Computed values

Q: What does r2SCAN give for a BeCdO₂(110) slab [I4̄2d, #122] (6.5 Å thick layer)?
A: The ionisation energy is 6.03 eV.

Task: estimate the HSEsol result for an ultrathin sheet of Ge₂O₃.
Answer: ionisation energy 6.65 eV